Simulation summary

Crystal; Symmetry; Case; Functional; Bulk modulus K [GPa]
Ta3TiC2Pb2; P3m1, No. 156; in the Ta3TiC2Ge2 lattice; PBEsol; 318
Hf3V3GeSi2; P-62m, No. 189; -; PBEsol; 170
Pd3PtTe6; R3m, No. 160; -; MACE-MPA-0 (machine-learned potential); 41
SrMgAl4; P6/mmm, No. 191; -; r2SCAN; 48